PET-MAD-S 1.6 (machine-learned potential) predicts that Al₅Ge (space group Cmmm) has a wavenumber of the lowest-lying optical phonon at the Brillouin zone centre (negative if imaginary) of 65.25 cm^-1.
SevenNet-l3i5 (machine-learned potential) gives Pb₅SSe₃Te (space group R3m) a wavenumber of the lowest-lying optical phonon at the Brillouin zone centre (negative if imaginary) of 24.49 cm^-1.
HSE predicts that LaSn₂ (space group I4₁/amd) has a wavenumber of the lowest-lying optical phonon at the Brillouin zone centre (negative if imaginary) of 22.17 cm^-1.
r²SCAN gives K₂TlTaSe₄ (space group I4̄2m) a wavenumber of the lowest-lying optical phonon at the Brillouin zone centre (negative if imaginary) of 37.71 cm^-1, a direction-averaged optical dielectric constant of 4.901, a static refractive index n(0) averaged over directions of 2.214 and a ne − no of 0.350.